Computed values

Compound & System & Method & Remark & Result \\
\hline
amorphous In-Ga oxide (In:Ga = 1:5) & O atom (bonded to 3 Ga; 2.98 Å from the defect) at an O vacancy (charge 0; the missing O was bonded to 1 In and 2 Ga; nearest metals Ga at 1.5 Å, Ga at 1.7 Å, In at 2.2 Å, Ga at 3.5 Å and Ga at 3.6 Å) & r2SCAN meta-GGA & such values missed their lab check; a learned potential made the glass; the sign means little, as η is near 1 & quadrupole coupling C_Q of ¹⁷O 4.50 MHz; field-gradient asymmetry η 1 \\
amorphous mixed oxide of indium, gallium and zinc in the atomic proportions 3:2:1 & O atom (bonded to 2 In and 1 Ga; 3.13 Å from the defect) at interstitial H (charge -1; as H on metal; nearest metals In at 1.8 Å, Ga at 2.4 Å, Ga at 2.9 Å, In at 2.9 Å and Zn at 3.0 Å) & LAK on r²SCAN geometries & such values missed their lab check; a learned potential made the glass; usually not the lowest form at this charge & quadrupole coupling C_Q of ¹⁷O 5.08 MHz \\
indium zinc oxide (amorphous, 1 In per 2 Zn) & O atom (bonded to 1 In and 3 Zn at 1.96 to 2.06 Å), melt-quench model no. 4, without defects & HSE06 on r²SCAN geometries & such values missed their lab check; a learned potential made the glass; the sign means little, as η is near 1 & quadrupole coupling C_Q of ¹⁷O -2.39 MHz \\
amorphous mixed oxide of indium, gallium and zinc in the atomic proportions 2:1:3 & O atom (bonded to 1 In and 2 Zn; 3.73 Å from the defect) at interstitial H (charge -1; as a hydroxyl; nearest metals Zn at 2.4 Å, Zn at 2.5 Å, Ga at 2.5 Å, In at 2.8 Å and Ga at 3.0 Å) & r2SCAN meta-GGA & such values missed their lab check; a learned potential made the glass; metals trap two of the electrons, and in HSE06 such forms are almost never as stable as charge +1; includes a lasting rearrangement of the glass & quadrupole coupling C_Q of ¹⁷O 5.29 MHz; field-gradient asymmetry η 0.21 \\
amorphous In-Ga oxide (In:Ga = 3:1) & O atom (bonded to 2 In and 2 Ga; 2.59 Å from the defect) at an O vacancy holding two H (charge +2; as one H on metal and a hydroxyl; the missing O was bonded to 3 In and 1 Ga; nearest metals In at 2.1 Å, Ga at 2.2 Å, In at 2.2 Å, In at 2.5 Å and In at 3.4 Å) & LAK on r²SCAN geometries & such values missed their lab check; a learned potential made the glass & quadrupole coupling C_Q of ¹⁷O 1.73 MHz \\
indium zinc oxide (amorphous, 2 In per 1 Zn) & O atom (bonded to 3 In; 3.00 Å from the defect) (the higher in coupling of 2 such) at an O vacancy (charge +2; the missing O was bonded to 3 In and 1 Zn; nearest metals Zn at 2.0 Å, In at 2.4 Å, In at 2.5 Å, In at 2.6 Å and In at 3.3 Å) & HSE06 on r²SCAN geometries & such values missed their lab check; a learned potential made the glass & quadrupole coupling C_Q of ¹⁷O 4.50 MHz \\
gallium zinc oxide (amorphous, 5 Ga per 1 Zn) & O atom (bonded to 3 Ga at 1.82 to 1.98 Å) (the higher in coupling of 2 such), melt-quench model no. 6, without defects & HSE06 on r²SCAN geometries & such values missed their lab check; a learned potential made the glass & quadrupole coupling C_Q of ¹⁷O 5.99 MHz \\
gallium zinc oxide (amorphous, 2 Ga per 1 Zn) & O atom (bonded to 1 Ga and 2 Zn; 3.79 Å from the defect) at an O vacancy (charge +2; the missing O was bonded to 3 Ga; nearest metals Ga at 2.5 Å, Ga at 3.3 Å, Zn at 3.3 Å, Zn at 3.4 Å and Ga at 3.5 Å) & LAK on r²SCAN geometries & such values missed their lab check; a learned potential made the glass; includes a lasting rearrangement of the glass & quadrupole coupling C_Q of ¹⁷O 5.02 MHz \\
a-InGaZnO4 cooled at a rate of 3 × 10¹² K/s & O atom (bonded to 1 In, 1 Ga and 1 Zn at 1.83 to 2.14 Å), melt-quench model no. 6, without defects & r2SCAN meta-GGA & such values missed their lab check; a learned potential made the glass & quadrupole coupling C_Q of ¹⁷O 4.11 MHz; field-gradient asymmetry η 0.40 \\
amorphous mixed oxide of indium, gallium and zinc in the atomic proportions 1:3:6 & O atom (bonded to 1 Ga and 2 Zn; to 1 In, 1 Ga and 2 Zn without the defect; 3.04 Å from the defect) at an O vacancy holding one H (charge -1; as H on metal; the missing O was bonded to 1 In, 1 Ga and 2 Zn; nearest metals Zn at 1.9 Å, Zn at 2.0 Å, Ga at 2.0 Å, In at 2.2 Å and Zn at 2.8 Å) & r2SCAN meta-GGA & such values missed their lab check; a learned potential made the glass; it may ionize in a larger cell; metals trap two of the electrons, and in HSE06 such forms are almost never as stable as charge +1 & quadrupole coupling C_Q of ¹⁷O 5.06 MHz; field-gradient asymmetry η 0.50 \\
amorphous mixed oxide of indium, gallium and zinc in the atomic proportions 2:3:1 & O atom (bonded to 1 In and 2 Ga; 3.29 Å from the defect) at an O vacancy (charge +2; the missing O was bonded to 2 In and 2 Ga; nearest metals Ga at 2.4 Å, In at 2.5 Å, Ga at 2.6 Å, In at 2.9 Å and In at 3.6 Å) & HSE06 on r²SCAN geometries & such values missed their lab check; a learned potential made the glass & quadrupole coupling C_Q of ¹⁷O 6.84 MHz \\
indium zinc oxide (amorphous, 5 In per 1 Zn) & O atom (bonded to 4 In; 2.45 Å from the defect) at an O vacancy (charge +2; the missing O was bonded to 3 In and 1 Zn; nearest metals In at 2.2 Å, In at 2.3 Å, Zn at 2.7 Å, In at 2.7 Å and In at 3.4 Å) & r2SCAN meta-GGA & such values missed their lab check; a learned potential made the glass & quadrupole coupling C_Q of ¹⁷O 2.72 MHz; field-gradient asymmetry η 0.39 \\
amorphous In-Ga oxide (In:Ga = 2:1) & O atom (bonded to 4 In; 3.87 Å from the defect) at interstitial H (charge -1; as a hydroxyl; nearest metals In at 2.8 Å, In at 2.8 Å, In at 3.0 Å, In at 3.0 Å and In at 3.2 Å) & HSE06 on r²SCAN geometries & such values missed their lab check; a learned potential made the glass; metals trap two of the electrons, and in HSE06 such forms are almost never as stable as charge +1; includes a lasting rearrangement of the glass & quadrupole coupling C_Q of ¹⁷O 1.51 MHz \\
amorphous In-Ga-Zn oxide (In:Ga:Zn = 1:4:1) & O atom (neighbours Ga at 1.82 Å (which has 4 O), In at 2.17 Å (6 O), Ga at 2.24 Å (5 O); 3.92 Å from the defect) at an O vacancy (charge +2; the missing O was bonded to 2 Ga and 1 Zn; nearest metals Ga at 2.2 Å, Zn at 2.5 Å, Ga at 2.9 Å, Ga at 3.0 Å and Ga at 3.2 Å) & HSE06 on r²SCAN geometries & such values missed their lab check; a learned potential made the glass; includes a lasting rearrangement of the glass & quadrupole coupling C_Q of ¹⁷O 4.72 MHz; field-gradient asymmetry η 0.29 \\
gallium zinc oxide (amorphous, 1 Ga per 1 Zn) & O atom (bonded to 1 Ga and 2 Zn; 3.23 Å from the defect) at an O vacancy holding one H (charge +1; as H on metal; the missing O was bonded to 2 Ga and 1 Zn; nearest metals Ga at 1.8 Å, Ga at 2.7 Å, Zn at 3.0 Å, Zn at 3.5 Å and Ga at 3.6 Å) & r2SCAN meta-GGA & such values missed their lab check; a learned potential made the glass & quadrupole coupling C_Q of ¹⁷O 4.97 MHz; field-gradient asymmetry η 0.62 \\
amorphous mixed oxide of indium, gallium and zinc in the atomic proportions 5:1:6 & O atom (bonded to 3 In and 1 Zn; 2.89 Å from the defect) at interstitial H (charge +1; as a hydroxyl; nearest metals In at 2.6 Å, Zn at 2.7 Å, In at 2.8 Å, In at 2.8 Å and Ga at 2.9 Å) & r2SCAN meta-GGA & such values missed their lab check; a learned potential made the glass & quadrupole coupling C_Q of ¹⁷O 1.73 MHz; field-gradient asymmetry η 0.27 \\
amorphous mixed oxide of indium, gallium and zinc in the atomic proportions 1:2:1 & O atom (bonded to 1 In, 2 Ga and 1 Zn; 3.51 Å from the defect) at an O vacancy (charge 0; the missing O was bonded to 1 In and 2 Zn; nearest metals Zn at 1.6 Å, In at 1.6 Å, Zn at 1.9 Å, Ga at 3.4 Å and Ga at 3.6 Å) & r2SCAN meta-GGA & such values missed their lab check; a learned potential made the glass & quadrupole coupling C_Q of ¹⁷O -3.08 MHz; field-gradient asymmetry η 0.41 \\